Simulation summary

Task: estimate the r²SCAN+U result for TlMgCrF$_{6}$ [Ima2, #46].
Answer: largest spin magnetic moment in an atom-centered sphere 2.39 μ_B, avg. spin splitting (VBM − 1 eV to VBM) 0.007 eV, splitting between spin-up and spin-down bands averaged over the bottom 1 eV of empty states 0.008 eV and E(best non-AM order) − E(best AM order) -0.1 meV per magnetic atom